Calculated properties

According to r²SCAN, orthorhombic AgTaSe<sub>3</sub> (space group Cmcm) has an average QTAIM charge of Ag of 0.36 e, an average QTAIM charge of Ta of 1.83 e and an average QTAIM charge of Se of -0.73 e. At the r2SCAN+rVV10 level, KY2CuBr8 (space group P-1) shows an average QTAIM charge of K of 0.83 e, an average QTAIM charge of Y of 2.09 e, an average QTAIM charge of Cu of 0.53 e and an average QTAIM charge of Br of -0.69 e. According to r²SCAN, Ti5Ta2Al2 (space group C2/m) has an average QTAIM charge of Ti of 0.72 e, an average QTAIM charge of Ta of -1.04 e and an average QTAIM charge of Al of -0.76 e. At the r²SCAN level, tetragonal Hf<sub>2</sub>Ir (space group I4/mcm) shows an average QTAIM charge of Hf of 1.23 e and an average QTAIM charge of Ir of -2.47 e.